[GGA-PBEsol] TaMoSi, (010) thin film, approximately 12 Å in thickness, {100}-oriented with respect to the parent tetragonal axes: workfunction = 3.99 eV
[r²SCAN] Zr₃PdZn₂ (110) in P4/mmm, d_slab = 9.4 Å: workfunction = 4.08 eV
[GGA-PBEsol] CrBr₂ (001) in P4₂/mnm, d_slab = 5.6 Å (remark: doubtful): workfunction = 4.99 eV
[HSE] MgHfZrAg, (110) film, about 9 Å thick, with Zn for the outermost Ag: workfunction = 3.76 eV
[BEEF-vdW] HfMoGe in Pnma, (001) surface, 8.3 Å film: workfunction = 4.49 eV
[r²SCAN] Mn₃Co₂ (110) in C2/m, d_slab = 8.8 Å (remark: doubtful): workfunction = 4.39 eV
[HSE] NbCrGaC (112̄0) in P6₃mc, d_slab = 7.5 Å (remark: doubtful: the cells may be in different spin or electronic states, so their differences needn't come from the stated change): workfunction = 3.67 eV
[DFT-LDA] Y2ScAu in Imm2, (010) surface, 7.6 Å film: workfunction = 3.56 eV
[HSE] Y₃GeC (100) in Cmcm, d_slab = 3.7 Å (remark: doubtful: the cells may differ in a second way, such as a distortion that only some of them made, so their differences needn't come from the stated change): workfunction = 2.67 eV
[r²SCAN] ScRuPtSn (100) in I4̄m2, d_slab = 4.3 Å: workfunction = 3.67 eV
[GGA-PBEsol] Zr₄IrGa (100) in I422, d_slab = 6.6 Å: workfunction = 3.54 eV
[r²SCAN] ScHfAg in Pnma, (010) surface, 9.5 Å film: workfunction = 3.35 eV
[MS-B86bl] SrPtSb (112̄0) in P6̄m2, d_slab = 11.3 Å: workfunction = 3.63 eV
[r2SCAN+SOC] Y₆BS₅ (100) in C2/m, d_slab = 9.4 Å: workfunction = 3.33 eV
[r²SCAN] InAlBP₃ (010) in Imm2, d_slab = 9.2 Å: workfunction = 4.90 eV
[MS-B86bl] Y₃PtZn₂ (101̄0) in P3̄m1, d_slab = 8.5 Å: workfunction = 3.29 eV
[DFT-LDA] Hf₄IrAs (101) in P4/mcc, d_slab = 6.3 Å (remark: doubtful: the differences between the cells may be largely numerical noise or rounding): workfunction = 4.03 eV
[r2SCAN+SOC] Ta₃V₂C₅ (100) in C2/m, d_slab = 17.7 Å: workfunction = 4.26 eV
[DFT-LDA] Ba₂PtCuZn₆ (112̄0) in R3̄m, d_slab = 9.9 Å: workfunction = 2.85 eV
[r²SCAN] Sc2CoGa in Fm-3m, (110) surface, 4.5 Å film (remark: not the ground state): workfunction = 3.39 eV
[GGA-PBEsol] Ca₂HfIr₃ (101̄0) in P6₃/mmc, d_slab = 9.8 Å: workfunction = 3.25 eV
[r2SCAN+D3(BJ)-ATM] Hf₄PdCu (110) in P4/mmm, d_slab = 11.2 Å: workfunction = 3.87 eV
[DFT-LDA] Y₂Pd₆B (0001) in R3̄m, d_slab = 9.3 Å: workfunction = 4.63 eV
[GGA-PBEsol] RuAl2 in I4/mmm, (101) surface, 8.8 Å film: workfunction = 4.33 eV
[HSE12] Ca₂AuBi (110) in Fm3̄m, d_slab = 7.9 Å (remark: doubtful): workfunction = 3.19 eV
[r2SCAN+rVV10] Ta₅Pd (101) in P4/mmm, d_slab = 12.4 Å: workfunction = 3.76 eV
[SOGGA] Rh₂Sn (001) in Pnma, d_slab = 8.0 Å: workfunction = 4.61 eV
[MS0] AuAg₄Al (010) in Cmmm, d_slab = 18.8 Å (remark: doubtful: the k-mesh, or the interpolation on it, may be too coarse): workfunction = 4.34 eV
[r2SCAN+SOC] Sc4Ag2ZnGa in R-3m, (11-20) surface, 4.7 Å film: workfunction = 3.78 eV
[r²SCAN] YScAu₂Ga₂ (112̄0) in P3̄m1, d_slab = 8.8 Å: workfunction = 4.33 eV
[GGA-PBEsol] W₂RuNi₂Si₄ (112̄0) in P3m1, d_slab = 3.9 Å: workfunction = 4.72 eV
[MS-PBEl] Mg₃Si₂ (100) in P4₃2₁2, d_slab = 10.4 Å: workfunction = 3.45 eV